Computed values

## zirconium orthosilicate (ZrSiO$_4$) [I4$_1$/amd, tetragonal], point defect Ru$_{\mathrm{Si}}$
DFT-HSE06 results
nearest-neighbour Ru–O distance, charge state -4: 1.97 Å
off-center distance of the Ru dopant, charge state -4: 0.99 Å

## non-crystalline LaAlO$_3$, reaction Al-O + HF → Al-F + H-O of one molecule with one Al-O bond, lowest value found among bonds of this type
PBE0-D3(BJ) on r2SCAN+rVV10 geometries results
remark: the same calculation in r2SCAN+rVV10 missed its lab check on reaction energies; a learned potential made the glass; the search is unsure in glasses with a metal; the attacked bond doesn't fully break
Δ$_r$E relative to the infinitely separated molecule and glass, negative if exoergic: -2.09 eV

## AlI$_3$* → AlI$_2$* + I* on Al-precovered Al/Ir-terminated IrAl(110) (3.9 Al/nm²), 1.02 nm² surface supercell
harmonic transition-state theory on rev-vdW-DF2 results
remark: this method missed its lab check on clean surfaces' barriers; it may split as it lands; may be too fast, as any rise to the separated fragments isn't counted
log₁₀ of the forward rate constant k$_f$ (s⁻¹) at 200 °C: 11.8
log₁₀ of the forward rate constant k$_f$ (s⁻¹) at 300 °C: 11.9
log₁₀ of the forward rate constant k$_f$ (s⁻¹) at 400 °C: 11.9

## diamond cubic elemental silicon [Fd-3m, cubic], Mn$_{\mathrm{i}}$-B$_{\mathrm{Si}}$, charge 0, Cs but nearly C3v symmetry, local vibrational mode: the 2nd highest of 3
DFT-r2SCAN results
remark: less sure, as it changed much in a smaller cell
kinetic energy distribution (KED) fraction for the B atom in the defect: 0.63
fraction of the mode's kinetic energy on a Si atom 2.13 Å from the defect's B atom: 0.15
higher of the kinetic energy distribution (KED) fractions for the 2 silicon atoms 2.15 Å from the defect's boron: 0.06
kinetic energy fraction of the mode localized on the smaller contributor of the 2 Si neighbors at 2.15 Å from the defect B: 0.05
angle between ⟨111⟩ and the displacement of the defect B atom: 23 deg

## pristine W(110), O atom (bonded to N, and to W of the surface) of intact adsorbed N2O, coverage = 0.88/nm2
r2SCAN ΔSCF on r2SCAN+rVV10 geometries results
remark: its lab check passed, but had no case like this; at best metastable, as a reacted form is lower
E$_B$(O 1s) (E$_F$ = 0, calibrated to one experimental line): 530.62 eV

## amorphous Al$_2$O$_3$ layer on beta-Ga$_2$O$_3$(-201), Al atom (bonded to 6 O at 1.91 to 2.14 Å; 3.5 Å from the defect's centre; 4.6 Å into the amorphous Al2O3 from the other interface) at interstitial H (charge +1; 4.5 Å into the amorphous Al2O3 from the interface) in a stack
HSE06 ΔSCF results
remark: atoms' shifts narrowly missed their lab check; one small model of the interface; the glass has partly ordered; includes a wider rearrangement of the stack; the frozen core made Al's shifts 12% off in test molecules
Al 2p binding energy shift relative to the average inside the defect-free amorphous Al$_2$O$_3$: 0.52 eV

## aqueous etch step in which water breaks the Si-H bond of Si(SiH$_3$)$_2$(OH)-H (cluster model for silicon) with the aid of H$_3$PO$_4$, 3 additional explicit water molecules, 1 M etchant, direct pathway without an adduct, not the lowest path found
PBE0-D3(BJ)/SMD//B3LYP-D4 results
remark: this method missed its lab check
maximum Gibbs energy rise from the reactants or any minimum to a later transition state at 25 °C: 101.7 kJ mol⁻¹

## amorphous In-Ga-Zn-O (In:Ga:Zn = 5:1:3), 96 O atoms, defect-free quenched configuration #6
DFT-r2SCAN results
remark: such values missed their lab check; a learned potential made the glass
¹⁷O C_Q magnitude averaged over all sites: 3.08 MHz
mean absolute ¹⁷O quadrupolar coupling constant C_Q over the 26 sites coordinated by 3 metal atoms: 4.54 MHz
mean absolute ¹⁷O quadrupolar coupling constant C_Q over the 67 sites coordinated by 4 metal atoms: 2.53 MHz
mean absolute ¹⁷O quadrupolar coupling constant C_Q over the 3 sites coordinated by 5 metal atoms: 2.53 MHz

## wurtzite gallium(III) nitride, point defect Ru$_{\mathrm{Ga}}$, charge 0, spin 1/2, about Cs symmetry, nucleus: Ga with 4 N at 1.94 to 1.96 Å, 3.11 Å from the atom with the most spin, mean of 2 alike
r2SCAN on HSE06 geometries results
remark: the isotropic part lacks core polarization; in a test radical the isotropic part was over 25% off the all-electron value
A$_{iso}$(⁶⁹Ga): -16.1 MHz
⁶⁹Ga anisotropic hyperfine parameter b (A∥ = a + 2b): 1.39 MHz

## Si dangling bond backed by two O and one Si near the SiO$_2$/Si(111) interface, 1.4 Å into the amorphous SiO2 from interface 1, total charge 0, reaction: Si• + H2O → Si-OH + H
HISS results
remark: one path at one site in one model; the bonds that change differ from those named; the released atom ends up bonded, not free; an end point may not be fully relaxed; the path dips below its end; only one step of a longer route, starting from an intermediate; not checked against measurements
final-state energy relative to the isolated neutral dangling bond and gas-phase H$_2$O: -1.04 eV

## amorphous In-Zn oxide (In:Zn = 2:1), O atom (neighbours Zn at 1.96 Å (which has 4 O), Zn at 2.01 Å (4 O), Zn at 2.09 Å (3 O), In at 2.11 Å (5 O); 2.73 Å from the defect) at an O vacancy holding one H (charge -1; as H on metal; the missing O was bonded to 2 In and 2 Zn; nearest metals Zn at 1.8 Å, In at 1.8 Å, Zn at 2.3 Å, In at 2.3 Å and Zn at 3.3 Å)
DFT-r2SCAN results
remark: such values missed their lab check; a learned potential made the glass; the structure isn't a minimum in HSE06; it may ionize in a larger cell; metals trap two of the electrons, and in HSE06 such forms are almost never as stable as charge +1
¹⁷O quadrupole coupling constant (C_Q): 1.29 MHz
asymmetry η$_Q$ of the quadrupole coupling tensor: 0.34

## amorphous InGaZnO4 with 6.9 OH per nm², surface O atom (bonded to H and In, and to Al of the adsorbate; 0.7 Å above the adsorbate-free surface's top heavy atom) beside the adsorbed product of the step O-H* + O-AlMeCl* → (O)2AlCl* + CH4 (earlier: AlMe2Cl monomer binds at O-H and loses Me as CH4), coverage 0.86 per nm²
r2SCAN ΔSCF on r2SCAN+rVV10 geometries results
remark: its lab check passed, but had no case like this; one small patch, and a learned potential made the glass; the surface is metastable, as it has a lower form; the product may have lower forms
BE(O 1s) relative to E$_{vac}$ of the surface prior to adsorption (single-line experimental calibration): 536.71 eV
oxygen 1s core-electron binding energy shift (ΔCEBE) from the same level in the substrate: 2.16 eV
initial-state term of ΔE$_B$(O 1s) relative to the substrate line: 0.35 eV
O 1s core-level shift from the substrate line (final-state part only): 1.81 eV

## amorphous Si$_3$N$_4$ surface bearing 4.3 fluorine atoms and 4.3 NH groups per square nanometer, etch step (*N)3SiF + HF(g) + NH3(g) → (*N)2SiF2 + *NH + NH3(g) (HF breaking the Si-N back bond, with NH3 as the proton's relay), at the silicon atom that originally has one 1.58 Å Si-F bond and 1.73, 1.77 and 1.80 Å Si-N bonds, losing the 1.80 Å bond, 1.16 nm² per cell
rev-vdW-DF2//r2SCAN+rVV10 results
remark: not checked against measurements; its edge-sharing tetrahedra may be unusually reactive; one patch of a glass that a learned potential made; one site of one small amorphous model; the surface is metastable, as it has a lower form
E$_{rxn}$ (non-interacting products minus non-interacting reactants): -1.81 eV
reaction energy from separated reactants to adsorbed products: -2.37 eV
desorption energy of the gas-phase product: 0.56 eV

## thermal ALD of Cu on Cu(111) from Cu(P(CH3)3)Cp, then O3, then H2, doses: 10 Pa for 2 s then 100 Pa for 10 s then 100 Pa for 10 s, with 5 s purges
a mean-field microkinetic model on optB88-vdW//rev-vdW-DF2 (worse than guessing on published processes) results
remark: this model missed its lab check; the precursor already loosens a ligand as it lands; the model has no sink for the precursor's carbon, so any that stays limits growth; saturation is unsure, as dense layers rebuild the surface; no growth of Cu, with solid C favoured; that may be false, as this functional puts deposition too far uphill
net Cu atom uptake per ALD cycle at 100 °C: 0.014 atoms/nm²

## single O atom inserted into amorphous Mo$_{36}$Si$_{18}$N$_{46}$, in one cell, at the most stable site, with nearby atoms Si 1.67, Mo 2.14, Mo 2.16, Mo 2.46 Å away
DFT-r2SCAN results
remark: a most stable site has a host atom moved to another place, and a lower one may have been missed; a learned potential made the glass
oxygen vibrational wavenumber in the fixed host (lowest of three modes): 355 cm⁻¹
frequency of the second-lowest of the three oxygen vibrational modes with the host held fixed: 411 cm⁻¹
highest of the three O vibrational frequencies with host atoms fixed: 730 cm⁻¹

## amorphous In-Ga-Zn-O (In:Ga:Zn = 2:1:2), Ga atom (bonded to 4 O; 3.44 Å from the defect) at interstitial H (charge -1; as H on metal; nearest metals Zn at 1.7 Å, Zn at 1.8 Å, In at 3.0 Å, Ga at 3.0 Å and In at 3.2 Å)
LAK on r2SCAN geometries results
remark: such values missed their lab check; a learned potential made the glass; usually not the lowest form at this charge
C_Q (e²qQ/h) of ⁷¹Ga: 9.7 MHz

## zinc-blende gallium(III) arsenide [F-43m, cubic], Va$_{\mathrm{As}}$-S$_{\mathrm{As}}$, minimum-energy geometry along the jump path
DFT-r2SCAN results
remark: a rival form or path lies close; this method missed its lab check
lowest principal value of the elastic dipole tensor for q = -2, E$_F$ = E$_{VBM}$ (positive = expansive): -13.2 eV
intermediate principal component of the defect elastic dipole in charge state -2, Fermi energy at the valence-band maximum, positive for a defect that expands the host: -2.1 eV
largest eigenvalue of the defect force-dipole tensor at charge -2, with the Fermi level at the valence band edge (positive when the defect expands the lattice): 0.6 eV

## bare Mo(110) surface, band of the antisymmetric C-H stretch of CH3 bonded to Si (2 modes per cell) at the reacting site after the step SiHMe3 → SiMe3* + H*, 1.1 nm² supercell
r2SCAN+rVV10 results
remark: not checked against measurements; the product may have lower forms
infrared intensity I$_⊥$ (per cell, field perpendicular to the surface plane): 2.9 km/mol

## amorphous In-Ga-Zn-O (In:Ga:Zn = 3:2:1), O atom (bonded to 1 In, 2 Ga and 1 Zn; 3.59 Å from the defect) at interstitial H (charge +1; as a hydroxyl; nearest metals Ga at 2.4 Å, In at 2.6 Å, Ga at 2.7 Å, Ga at 3.1 Å and Ga at 3.2 Å)
HSE06 on r2SCAN geometries results
remark: such values missed their lab check; a learned potential made the glass; includes a lasting rearrangement of the glass; the sign means little, as η is near 1
¹⁷O quadrupole coupling constant (C_Q): 3.42 MHz

## clean (0001) face of hexagonal-phase La$_2$O$_3$, ligand transfer O* + Hacac → O-H* + acac*, which hands acac to a top La atom (originally bonded to 6 O), surface unit cell of 1.20 nm²
ωB97M-V//r2SCAN+rVV10 results
remark: not checked against measurements
ΔE‡ relative to the adsorbed state: 0.02 eV
E$_{TS}$ − E$_{separated}$ reactants: -1.15 eV
E$_a$,rev: 0.83 eV
overall barrier height, max(E$_j$ − E$_i$) for state j after state i: 0.02 eV

## Ga DB backed by three N atoms near the interface of SiO$_2$ with the polar faces of GaN, 0.7 Å into the GaN from interface 1, the Ga face, (0001), of GaN against SiO2, total charge 0, reaction: among the atoms of Ga-H + HF, a step that breaks Ga-H and F-H and forms Ga-F, Ga-H and H-H
RPBE results
remark: one path at one site in one model; an end point may not be fully relaxed; the path dips below its start; the path dips below its end; not checked against measurements
reaction energy (negative = exothermic): 0.16 eV

## Mo substituting for Al at the Σ3 (111)[1-10] symmetric tilt grain boundary in CsCl-type NiAl, 3.52 solute atoms per nm²
LAK + Landauer transport results
remark: the same calculation in r2SCAN missed its lab check on pure metals' clean boundaries; may not be converged
solute-induced increase in specific grain boundary resistance: 0.422 fΩ m²
RA product: 1.14 fΩ m²
mean electron reflection probability: 55.1 %
Landauer conductance per unit cross-sectional area: 0.4838 ×10¹⁵ S/m²

## O vacancy with 2 N in place of 2 O beside it near the interface of amorphous Al2O3 on monolayer MoS2, 1.5 Å deep in a-Al$_2$O$_3$, measured from interface 1
r2SCAN+rVV10 results
remark: one site in one model; includes a wider rearrangement of the stack; a lower structure may be missing; not checked against measurements
passivation reaction energy (negative if exothermic) exchanging atoms with N2 molecules and O2 molecules (Fermi level at mid-gap of monolayer MoS2): 9.17 eV

## 4H-carborundum, Va$_{\mathrm{Si}}$-N$_{\mathrm{C}}$, C_h–Si_k site pair, total magnetization 1 μ_B (q = 0) and 2 μ_B (q = -1)
HISS results
remark: may be a broken-symmetry spin state
mass-weighted structural difference ΔQ = (Σ m$_i$ ΔR_i²)^½ between charge states 0 and -1: 0.82 amu^½ Å
max. atomic displacement, 0/-1: 0.10 Å